When MnZrO3 [R3c] is calculated with r2SCAN with the gap of HSE06, with independent particles, the film k at 248 nm is 0.41 and the optical constant n of the film at a wavelength of 248 nm is 2.33.

We ran r2SCAN, with independent particles on In7Ge2 [P-31m] and found that its film k at 248 nm is 2.64 and its optical constant n of the film at a wavelength of 248 nm is 0.24.

When Ba8Bi10O27 [R-3] is calculated with r2SCAN, with independent particles, the film k at 248 nm is 0.89 and the optical constant n of the film at a wavelength of 248 nm is 2.10.

When Ba4Sc3O10 [I4/mmm] is calculated with r2SCAN, with independent particles, the film k at 248 nm is 0.03 and the optical constant n of the film at a wavelength of 248 nm is 2.26.

We ran r2SCAN, with independent particles on LaPtCd [Cmcm] and found that its film k at 248 nm is 2.12 and its optical constant n of the film at a wavelength of 248 nm is 1.56.

We ran r2SCAN+rVV10, with independent particles on CoSbTe [P2/m] and found that its film k at 248 nm is 2.63 and its optical constant n of the film at a wavelength of 248 nm is 1.57.

When CuNi3O6 [Cmmm] is calculated with r2SCAN, with independent particles, the film k at 248 nm is 1.71 and the optical constant n of the film at a wavelength of 248 nm is 1.58.

We ran r2SCAN, with independent particles on Sr3Cu4As4 [Immm] and found that its film k at 248 nm is 2.03 and its optical constant n of the film at a wavelength of 248 nm is 2.09.

We ran r2SCAN+rVV10, with independent particles on La3Cu2Sn2 [Immm] and found that its film k at 248 nm is 2.23 and its optical constant n of the film at a wavelength of 248 nm is 2.00.

When 1T-titanium diselenide is calculated with r2SCAN, with independent particles, the film k at 248 nm is 2.25 and the optical constant n of the film at a wavelength of 248 nm is 1.70.

We ran r2SCAN+U with the gap of HSE06, with independent particles on Ni2Mn3O8 [C2/m] and found that its film k at 248 nm is 1.45 and its optical constant n of the film at a wavelength of 248 nm is 2.91.

We ran r2SCAN+rVV10 with the gap of HSE06, with independent particles on ordered CdTe0.75S0.25 [Pmn2_1] and found that its film k at 248 nm is 1.85 and its optical constant n of the film at a wavelength of 248 nm is 2.56.

When BaFe2O4 [Cmc21] is calculated with r2SCAN+U with the gap of HSE06, with independent particles, the film k at 248 nm is 0.66 and the optical constant n of the film at a wavelength of 248 nm is 2.88.

We ran r2SCAN with the gap of HSE06, with independent particles on InGa2N3 [Cmc2_1] and found that its film k at 248 nm is 0.39 and its optical constant n of the film at a wavelength of 248 nm is 2.62.

We ran r2SCAN, with independent particles on La2Cu2Tl [P4/mbm] and found that its film k at 248 nm is 2.25 and its optical constant n of the film at a wavelength of 248 nm is 1.30.

When Sn3Te4 [R-3m] is calculated with r2SCAN, with independent particles, the film k at 248 nm is 2.02 and the optical constant n of the film at a wavelength of 248 nm is 0.99.

When Li2Cu3Ge [R-3m] is calculated with r2SCAN, with independent particles, the film k at 248 nm is 1.95 and the optical constant n of the film at a wavelength of 248 nm is 1.24.